{"compound": "NiSi", "space_group": "No. 62", "system": "Ge–O complex, with Ge substituting for Si and O sitting off-center in the Ni vacancy,, isostructural with MnP, 96 atomic sites per supercell", "method": "RPBE on rescaled r²SCAN geometries", "remark": "not checked against measurements; may include binding to the vacancy beside O; only an order of magnitude, with no vibrational entropy", "log10 of the equilibrium pairing constant (the pairs' concentration over the product of the lone atoms', all per host atom, in dilute solution at 100 °C)": 4.1, "log10 of the equilibrium pairing constant (the pairs' concentration over the product of the lone atoms', all per host atom, in dilute solution at 400 °C)": 2.5}
{"compound": "Mo", "space_group": "Im-3m", "system": "H-O pair (interstitial H and interstitial O), 108-site supercell", "method": "r2SCAN meta-GGA", "remark": "not checked against measurements; only an order of magnitude, with no vibrational entropy", "log10 of the equilibrium pairing constant (the pairs' concentration over the product of the lone atoms', all per host atom, in dilute solution at 100 °C)": 2.9, "log10 of the equilibrium pairing constant (the pairs' concentration over the product of the lone atoms', all per host atom, in dilute solution at 400 °C)": 1.9}